Calculated properties

compound & space group & case & method & remark & result \\
\hline
Si-terminated hexagonal MoSi2(10-11) covered with atomic hydrogen & - & cell cross-section 1.07 nm^2 & rev-vdW-DF2 & lies above a mixture of thinner and denser layers in rev-vdW-DF2 & work function at an adsorbate density of 9.4 nm⁻² 4.72 eV; average net Bader charge on each adsorbate at 9.4 nm^-2 -0.58 e \\
IrAl & Pm-3m & freestanding NW (wire axis ∥ [100], D = 1.47 nm), 38 atoms per unit cell, composition Al19Ir19 & r2SCAN & this method missed its lab check on elements' work functions & work function Φ 4.39 eV \\
pseudomorphic Rh on bare TiC(100) & - & 1 monolayer & r2SCAN+rVV10 & - & Φ 3.53 eV; closest film–substrate contact to C, first film layer 1.91 Å; first-layer Bader charge per atom -0.26 e; absolute value of the Hirshfeld-projected spin moment per atom, top layer 0.00 μB; surface d-band center vs. EF, top layer -1.47 eV \\
an adlayer of C6H6 on W(110) & - & 1.14 nm² cell & rev-vdW-DF2 & - & work function at an adsorbate density of 0.9 nm⁻² 4.27 eV; average net Bader charge on each adsorbate at 0.9 nm^-2 -0.97 e; work function at an adsorbate density of 1.8 nm⁻² 3.80 eV; average net Bader charge on each adsorbate at 1.8 nm^-2 -1.09 e; work function at an adsorbate density of 2.6 nm⁻² 3.45 eV; average net Bader charge on each adsorbate at 2.6 nm^-2 -1.18 e \\
pseudomorphic Os on clean TiN(100) & - & 1 ML & r2SCAN+rVV10 & - & Φ 4.68 eV; closest film–substrate contact to N, first film layer 1.95 Å; first-layer Bader charge per atom -0.22 e; absolute value of the Hirshfeld-projected spin moment per atom, top layer 0.00 μB; surface d-band center vs. EF, top layer -1.16 eV \\
single Ca adatom on suspended graphene with a Stone–Wales (55-77) defect & - & relaxed adsorbed position, 72 atoms per periodic cell of the sheet & r2SCAN+rVV10 & - & work function of the atom-bearing side 3.22 eV \\
layer of atomic chlorine adsorbed on the β-Mo2N(001) face terminated by both molybdenum and nitrogen & - & cell cross-section 1.08 nm^2 & rev-vdW-DF2 & - & work function at an adsorbate density of 0.9 nm⁻² 4.36 eV; average net Bader charge on each adsorbate at 0.9 nm^-2 -0.61 e; work function at an adsorbate density of 3.7 nm⁻² 4.84 eV; average net Bader charge on each adsorbate at 3.7 nm^-2 -0.58 e; work function at an adsorbate density of 5.6 nm⁻² 5.05 eV; average net Bader charge on each adsorbate at 5.6 nm^-2 -0.57 e \\
NO(ads) on Ir(211) & - & cell cross-section 1.09 nm^2 & rev-vdW-DF2 & - & work function at an adsorbate density of 16.4 nm⁻² 5.39 eV; average net Bader charge on each adsorbate at 16.4 nm^-2 -0.29 e \\